Within TASK, an O vacancy with 2 N in place of 2 O beside it near the interface of amorphous HfO2 on amorphous In2O3 (within non-crystalline In2O3, 1.3 Å from interface no. 1) (remark: one site in one model; one charge is only metastable; the glass itself may hold the carrier; the same calculation in HSE06 missed its lab check) is found to have a (+2/+1) charge transition level above the a-In2O3 VBM of 2.33 eV.